Calculated properties

crystal & space group & case & functional & result \\
\hline
hafnium zirconate & Pc, #7 & H_{i}–Al_{Zr}, polar orthorhombic phase, alternating Hf/Zr (001) layers, charge state 0 & r2SCAN meta-GGA & Bader charge of O (one atom 2.9 Å from the defect's centre) -1.41 e; Bader charge of O (mean over 2 atoms 3.0 Å from the defect's centre) -1.32 e; Bader charge of Zr (one atom 3.2 Å from the defect's centre) 2.66 e; Bader charge of Hf (one atom 3.3 Å from the defect's centre) 2.66 e; Bader charge of Zr (one atom 3.4 Å from the defect's centre) 2.67 e; Bader charge of Hf (one atom 3.4 Å from the defect's centre) 2.63 e \\
hydroxylated α-Al2O3(0001) (15.3 bridging OH/nm²) & - & surface O atom (bonded to H and 2 Al, and to Hf of the adsorbate; donating 2 H bonds to O; level with the adsorbate-free surface's top heavy atom; one of 3 alike) beside intact adsorbed HfI4, at a coverage of 0.73/nm² & r²SCAN on r²SCAN+rVV10 geometries & Bader charge of O (ground state) -1.48 e; Bader charge of O (with the core hole, counting its charge) -0.94 e; range of the initial-state O 1s shifts over the like atoms (highest less lowest) 0.17 eV \\